DFT results

Within transition-state theory on r2SCAN+rVV10, the reaction [C4H9S]* + AlCl3 → Cl* + [C4H9S]AlCl2* at a full inhibitor layer of butanethiol (bound by BuSH → C4H9S* + ½ H2; 6.1 per nm²) on bare W(110) (1.48 nm² cell, gas at 10 Pa) (remark: not checked against measurements; from a constrained structure, not a true saddle; other bonds change too; the top may be a constrained point on the way into the layer; with estimated vibrations) is found to have a base-10 logarithm of the per-site net rate in s⁻¹ at 150 °C, assuming no competing reactions of -29.8, a base-10 logarithm of the per-site net rate in s⁻¹ at 250 °C, assuming no competing reactions of -24.0 and a base-10 logarithm of the per-site net rate in s⁻¹ at 350 °C, assuming no competing reactions of -20.0.
Within transition-state theory on HSE06-D3(BJ)//r2SCAN+rVV10, the reaction O-H* + acetone → O-(acetone·H)* on amorphous HfO2 with 6.7 OH per nm² (1.19 nm² cell, gas at 10 Pa) (remark: r2SCAN+rVV10 missed its lab check on sticking probabilities; a lower path may exist; includes a surface proton's move; one patch of a glass that a learned potential made; the product can fall back, so it assumes a further step that takes 1 s; with estimated vibrations) is found to have a base-10 logarithm of the per-site net rate in s⁻¹ at 150 °C, assuming no competing reactions of -9.4, a base-10 logarithm of the per-site net rate in s⁻¹ at 250 °C, assuming no competing reactions of -10.6, a base-10 logarithm of the per-site net rate in s⁻¹ at 350 °C, assuming no competing reactions of -11.3 and a base-10 logarithm of the per-site net rate in s⁻¹ at 450 °C, assuming no competing reactions of -11.9.
The reaction InMe3 → InMe2* + Me* (InMe3 = trimethylindium) at a full inhibitor layer of aniline (bound by aniline → C6H6N* + ½ H2; 4.5 per nm²) on bare TiN(100) surface (lateral cell area 1.78 nm², under 10 Pa of gas) was studied in transition-state theory on r2SCAN+rVV10 (remark: not checked against measurements; a higher saddle may lie on the way; no saddle was found; the product can fall back, so it assumes a further step that takes 1 s; the products lie above the transition state; with estimated vibrations), where its base-10 logarithm of the per-site net rate in s⁻¹ at 150 °C, assuming no competing reactions equals -32.7, its base-10 logarithm of the per-site net rate in s⁻¹ at 250 °C, assuming no competing reactions equals -29.2 and its base-10 logarithm of the per-site net rate in s⁻¹ at 350 °C, assuming no competing reactions equals -26.8.
Within transition-state theory on rev-vdW-DF2//r2SCAN+rVV10, the reaction AlHMe2 → AlC2H6* + H* (AlHMe2 = hydridodimethylaluminium) on amorphous SiO2 with 4.1 OH per nm² (1.45 nm² cell, gas at 10 Pa) (remark: this method missed its lab check on sticking probabilities; one patch of a glass that a learned potential made; the slab has a lower form; with estimated vibrations) is found to have a base-10 logarithm of the per-site net rate in s⁻¹ at 150 °C, assuming no competing reactions of -1.3, a base-10 logarithm of the per-site net rate in s⁻¹ at 250 °C, assuming no competing reactions of -1.2, a base-10 logarithm of the per-site net rate in s⁻¹ at 350 °C, assuming no competing reactions of -1.3 and a base-10 logarithm of the per-site net rate in s⁻¹ at 450 °C, assuming no competing reactions of -1.3.